{"formula": "Co8 Cr1", "sg": "I4/mmm", "xc": "GAM", "net spin moment [Bohr magnetons per atom]": 1.91}
{"formula": "Mn3 Pt1", "sg": "P-4m2", "xc": "DFT-PBEsol", "net spin moment [Bohr magnetons per atom]": 0.00}